non-plasma ALD of ruthenium on (0001)-oriented ruthenium with H2 dosed after each Ru(C6H6)(tmm) pulse, doses: 10 Pa for 2 s then 100 Pa for 10 s, with 5 s purges, tmm: trimethylenemethane by a mean-field microkinetic model on r2SCAN+rVV10//rev-vdW-DF2 (worse than guessing on published processes) (remark: this model missed its lab check; the model has no sink for the precursor's carbon, so any that stays limits growth; self-limited growth) -> net Ru gain per ALD cycle at a substrate temperature of 400 °C 2.8 atoms/nm²